Simulation summary

| crystal | system | method | remark | mean tilt angle θ of the tails relative to the surface normal [degrees] |
|---|---|---|---|---|
| bare α-Al2O3(0001) | ordered monolayer of the carboxylic acid C13H23F3O2 (R-COOH → RCOO* + H*, R = 12,12,12-trifluorododecyl, H* on a surface anion), 3.83 molecules per nm², 3 per cell | rev-vdW-DF2 | this kind of calculation missed its lab check; such tilts were far too large; includes a rearrangement of the surface; a surface atom has sunk, which raises the work function, and another form may be as low | 46.3 |
| pristine Cu(100) | ordered monolayer of the thiol C4H10S (R-SH → RS* + ½ H2, R = butyl), 5.26 molecules per square nanometre, with 2 in the computational cell | rev-vdW-DF2 | this kind of calculation missed its lab check; without the metal adatoms that real thiolates bind; such tilts were far too large | 32 |
| bare Ta(110) | ordered monolayer of the thiol C8H18S (R-SH → RS* + ½ H2, R = octyl), 3.72 molecules per nm², 2 per cell | rev-vdW-DF2 | this kind of calculation missed its lab check; such tilts were far too large | 48 |
| (101)-oriented α-cristobalite SiO2 with 4.9 × 10¹⁴ single ≡Si-OH groups per cm² | ordered monolayer of the aminosilane C12H29NSi (O-H* + R-SiMe2(NMe2) → O-SiMe2R* + HNMe2, R = octyl), 2.45 molecules per square nanometre, with 2 in the computational cell | rev-vdW-DF2 | this kind of calculation missed its lab check; such tilts were far too large | 61.5 |
| adsorbate-free monoclinic HfO2(001) surface | ordered monolayer of the alcohol C18H38O (R-OH → RO* + H*, R = octadecyl, H* on a surface anion), 2.53 molecules per square nanometre, with 2 in the computational cell | rev-vdW-DF2 | this kind of calculation missed its lab check; such tilts were far too large | 64.5 |